First-principles data

1. monoclinic zirconium(IV) oxide (space group P2_1/c, #14), chlorine incorporated on the oxygen sublattice (Cl(O)), charge +2, spin 1/2, on the O site with 3 Zr at a mean 2.09 Å, about C1 symmetry, nucleus: Zr with 6 O at 2.02 to 2.33 Å and 1 Cl at 2.45 Å, 2.33 Å from the atom with the most spin: r²SCAN on HSE06 geometries (remark: this charge is never the stable one; the isotropic part is numerically unsure by about 3 MHz; the isotropic part lacks core polarization; in a test radical the isotropic part was over 25% off the all-electron value) isotropic ⁹¹Zr hyperfine coupling a 5.53 MHz
2. HfZrO4 (hafnium zirconate) (space group Pc, #7), zirconium vacancy (V(Zr)), polar orthorhombic phase, Hf and Zr in alternate (001) planes, charge -3, spin 1/2, about C1 symmetry, nucleus: Zr with 7 O at 2.01 to 2.28 Å, 2.13 Å from the atom with the most spin: DD-PBE0 on HSE06 geometries (remark: this charge is never the stable one; the isotropic part is numerically unsure by about 3 MHz; the isotropic part lacks core polarization) isotropic ⁹¹Zr hyperfine coupling a 10.6 MHz